Computed values

| Crystal | Case | Functional | Remark | Apparent barrier (transition state vs. separated reactants) [eV] | Activation barrier from the adsorbed state [eV] |
|---|---|---|---|---|---|
| OH-terminated amorphous SiO2 (4.1 OH nm⁻²) | reaction [C2H3O2]* + MoO2Br2 → Br* + [C2H3O2]MoO2Br at a full inhibitor layer of acetic acid (bound by AcOH + OH* → C2H3O2* + H2O; 3.4 per nm²), 1.45 nm² cell | rev-vdW-DF2//r²SCAN+rVV10 | not checked against measurements; a higher saddle may lie on the way; an unconfirmed saddle; one patch of a glass that a learned potential made; the slab has a lower form | 1.01 | 1.67 |